Calculated properties

Compound & Space group & System & Theory & Remark & Result \\
\hline
free-standing TiO2(110) thin film (rutile, P42/mnm, 6 cation layers) & - & dopants in the middle layers: 1 Ce for Ti in a bare 2×1 cell of 38 Å² & r2SCAN+rVV10 & not checked against measurements & solution energy (taking up fluorite CeO2 and giving off rutile TiO2) 2.202 eV per Ce; absolute change in vacuum-level offset upon doping 0.43 eV \\
reaction H2* → 2 H* on Si-terminated tetragonal WSi2(112) precovered with 4.8 CH per nm² & - & slab cell with a surface area of 1.24 nm² & optB88-vdW//rev-vdW-DF2 & not checked against measurements; the surface itself rearranges & reaction energy for separately adsorbed reactants and products -1.32 eV \\
aqueous cleavage of the Si-H bond of Si(OSiH3)2(SiH3)-H (a cluster model of silicon's native oxide) by HF with H3O⁺ & - & extra explicit H2O: 3, etchant: 1 mol/L, preassociated, mechanism: associative & ωB97M-V/SMD//B3LYP-D4 & this method missed its lab check; the change with temperature is unreliable & Δ‡G at 80 °C (greatest increase from the reactants or any preceding local minimum) 94.5 kJ/mol; log10 of the per-bond transition state theory rate in s⁻¹ at 80 °C with 1 M preformed etchant complex -1.1 \\
elementary step SiH2Cl2* → SiH2Cl* + Cl* on the Co/Si-terminated CoSi(100) surface precovered by 2.6 acac nm⁻² & - & 1.56 nm² cell, acac: acetylacetonate & RPBE//rev-vdW-DF2 & it may split as it lands; the barrier may be too low, as DFT didn't follow the whole path; the reactant is unbound in this method, so this means little & activation energy from the adsorbed reactant 1.53 eV \\
wurtzite GaN & P63mc & Fe on Ga's site next to interstitial Be, charge +1, spin 2, about Cs symmetry, nucleus: Fe with 4 N at 1.93 to 2.19 Å and 1 Be at 2.24 Å, part of the defect and with the most spin & HSE06 & transition-metal guests' couplings missed their lab check; the orbital term is left out, and may be large & smallest-magnitude eigenvalue of the iron-57 hyperfine A-tensor 4.65 MHz; principal value of A(⁵⁷Fe) with the middle absolute value -11.0 MHz; largest-magnitude principal value of the ⁵⁷Fe hyperfine tensor -13.5 MHz; core-electron contribution to the iron-57 contact hyperfine constant -28.9 MHz \\
diamond-cubic Ge & - & Sb–B defect pair (Sb_Ge–B_Ge), at the experimental lattice parameters, charge state 0, C_3v symmetry & r2SCAN & - & ⟨d(B–Ge)⟩ (defect B, 3 neighbors, 64-site cell, 1 k-point) 2.141 angstrom; net μ_spin 0 μ_B \\
amorphous In-Zn oxide (In:Zn = 1:5) & - & O atom (bonded to 1 In and 3 Zn; 2.42 Å from the defect) at an O vacancy (charge +2; the missing O was bonded to 1 In and 3 Zn; nearest metals Zn at 2.0 Å, Zn at 2.2 Å, Zn at 2.5 Å, In at 2.6 Å and In at 3.3 Å) & LAK on r2SCAN geometries & such values missed their lab check; a learned potential made the glass & ¹⁷O QCC (C_Q) -1.95 MHz \\
HF2⁻/NH4⁺ etching of the Si-H bond of SiF3-H in water & - & extra explicit H2O: 3, etchant: 1 mol/L, preassociated, mechanism: associative & LC-ωPBE-D3(BJ)/SMD//B3LYP-D4 & this method missed its lab check & ΔG for forming the fourth intermediate, an adduct, from the isolated reactants at 25 °C -6.2 kJ/mol; Gibbs energy of the fifth transition state relative to the separated reactants (Si-H breaks and H transfer, 25 °C) 7.7 kJ/mol; ΔG of the product complex vs. separated reactants (25 °C) -116.8 kJ/mol \\